We ran PET-OMat-S (machine-learned potential) on LuY3Ba4O10 [Cm] (-1% biaxial strain in the (010) plane) and found that its volume is 19 Å³/atom.
When SnTiCa2O6 [Fm-3m] is calculated with HSE, the calculated band gap is 5.0 eV.
When Bi3AuPt [P2_1/m] is calculated with r²SCAN, the volume is 26 Å³/atom.
We ran PET-OMat-S (machine-learned potential) on SnPt5 [P-62m] and found that its shear modulus (Hill average) is 31.72 GPa, its Young's modulus (Hill average) is 90.40 GPa, its elastic constant C11 is 246.8 GPa, its elastic constant C12 is 200.2 GPa, its elastic constant C13 is 158.8 GPa and its elastic constant C33 is 276.1 GPa.
We ran vdW-DF-cx on BiTeF [P3m1] (remark: doubtful) and found that its mean electron effective mass is 0.21 m_e.
When Sc3LuS3O4 [Amm2] is calculated with optB86b-vdW, the hole mass (harmonic mean over directions) is 0.700 m_e.
We ran PBEsol+SOC on ZnAuZrMg [F-43m] and found that its bulk modulus is 113 GPa.
When NaRb5S2Te [P4/mmm] is calculated with TM, the calculated band gap is 1.7 eV.
We ran rMS-RPBEl on δ-WN (+5.4% shear strain between [1-100] and [11-20]) and found that its calculated band gap is 0.0 eV.
We ran GGA-PBEsol on CaCdO2 [P4/mmm] and found that its volume is 13 Å³/atom.
When NiRuMo2 [Pmm2] is calculated with MACE-MPA-0 (machine-learned potential), the shear modulus (Hill average) is 69.78 GPa, the Young's modulus (Hill average) is 190.8 GPa, the energy relative to the P4/mmm structure is 18.48 meV/atom, the Poisson's ratio (Hill average) is 0.367, the longitudinal speed of sound in a polycrystal is 5.644 km/s and the transverse speed of sound in a polycrystal is 2.586 km/s.
When MoCs2OF5 [I4mm] is calculated with HSE, the largest spin moment on one atom is 0.534 μB.
We ran Stillinger-Weber (force field) on CdHg4SSeTe3 [Cm] and found that its bulk modulus is 48 GPa.
We ran r²SCAN on SnCdAg2STe3 [Cm] (-1% uniaxial strain along [010]) and found that its lowest optical phonon at the zone centre (negative if imaginary) is 27.99 cm⁻¹.
We ran HSE on AuAgPt2Zr8 [I4/mmm] (-1.6% biaxial strain in the (100) plane) and found that its volume is 20 Å³/atom.
We ran r2SCAN+D3(BJ)-ATM on Ga3InZn2O8 [R-3m] and found that its mean electron effective mass is 0.25 m_e.
We ran GGA-PBEsol on GaIn2Sb2As [P3m1] (remark: without LO-TO splitting) and found that its highest zone-center phonon frequency is 236 cm-1.
We ran HSEsol on SnW3Se4Te4 [Pmm2] and found that its density of states within about 0.4 eV of the Fermi level is 0.192 states/eV per atom.
When Ag2KSbSe4 [I-42m] is calculated with HISS (remark: doubtful), the calculated smallest direct gap is 2.238 eV.
When MnBaO2 [Cmcm] is calculated with PBEsol+DMFT, the largest lasting moment of a d shell in the paramagnet is 4.715 μB and the largest instantaneous moment of a d shell is 4.745 μB.
We ran r2SCAN+rVV10 on Sn2O3 [C2/m] and found that its lattice constant a is 14.51 Å, its lattice constant b is 3.214 Å, its lattice constant c is 7.874 Å, its density is 6.061 g/cm³, its mean distance to the nearest neighbour is 2.072 Å and its β of the conventional cell is 121.6 °.
When Mn6SSe2Te3 [Pm] is calculated with PBEsol+SOC (remark: not the ground state), the calculated band gap is 0.0 eV.
When PbGe4SeTe4 [I4/mmm] is calculated with SCAN, the calculated band gap is 0.4 eV.
When Ta2K2SeS3 [P3m1] is calculated with SCAN+rVV10, the volume is 20 Å³/atom.
We ran rVV10 on W4SeTe7 [Cm] and found that its volume is 26 Å³/atom.
We ran vdW-DF2 on MgB2O4 [C2/c] and found that its calculated band gap is 6.4 eV.
We ran AM05 on W2Ca3As6 [I4/mmm] and found that its density of states within about 0.4 eV of the Fermi level is 0.549 states/eV per atom.
When InAgTi4N2 [P-6m2] is calculated with HSEsol, the density of states within about 0.2 eV of the Fermi level is 0.392 states/eV per atom.
When Al4Se3S3 [Cm] is calculated with PBEsol+D3 (remark: doubtful: it includes the strain energy of another functional's geometry), the energy of mixing from Al2Se3 and Al2S3 in the P3m1 structure is 10.37 meV/atom.
When Tl2SiSe3 [P-1] is calculated with r²SCAN, the volume is 30 Å³/atom.
When Zr2GeSi2 [C2/c] is calculated with GGA-PBEsol, the formation energy is -0.7 eV/atom.
When Co3Ni2Cu [P4/mmm] is calculated with GGA-PBEsol, the elastic constant C13 is 169.4 GPa, the elastic constant C33 is 308.2 GPa, the elastic constant C44 is 148.8 GPa, the largest spin moment on one atom is 1.697 μB, the Poisson's ratio (Hill average) is 0.296 and the longitudinal speed of sound in a polycrystal is 6.217 km/s.